First-principles data

MoO4Sn (I41md) was studied in r²SCAN, where its magnetic moment per atom equals 0.33 μB per atom.